Formula	Functional	Log10 of the forward rate constant in s⁻¹ (200 °C)	Log10 of the forward rate constant in s⁻¹ (300 °C)	Log10 of the forward rate constant in s⁻¹ (400 °C)	Log10 of the backward rate constant in s⁻¹ (300 °C, per site at unit coverages)
BHOH(a) → BH(a) + OH(a) on the molybdenum (110) surface	harmonic transition-state theory on RPBE//rev-vdW-DF2	0.4	2.5	4.1	4.2